Calculated properties

Formula, Symmetry, Case, Method, Result
ZnTi2Mg, P4mm, -, r2SCAN, "density of states within about 0.2 eV of the Fermi energy 0.779 states/eV per atom; mean Fermi speed 2.929 10⁵ m/s; unscreened plasma energy averaged over polarisation directions 3.631 eV; Drude plasma frequency for light polarized in the basal plane 3.530 eV; ħω_p,c 3.824 eV; product of resistivity and electron mean free path, averaged over directions 13.55 10⁻¹⁶ Ω m²"
SnZnV4C2, P-6m2, -, PET-MAD-S 1.6 (machine-learned potential), formation energy from the elements -0.42 eV per atom
NiPd2PtGe2, P-4m2, -, PBEsol, cell volume per atom 14.4 Å^3/atom
Hf4Sn2Bi3Sb3, Fmm2, -, r2SCAN, mean interatomic distance between bismuth and its 5 nearest neighbouring atoms 3.003 Å
CsSiS3, P-1, uniaxial strain ε = +1.5% along [100], PBEsol, static dielectric constant ε_0 8.7
InAl3Cd2O8, R-3m, -, r2SCAN, static dielectric constant ε_0 9.9
Au5Hf, P-62m, -, HISS, bulk modulus B_0 159 GPa
GaAgCuBO4, I-4, -, RPA@r2SCAN, formation energy from the elements -1.53 eV per atom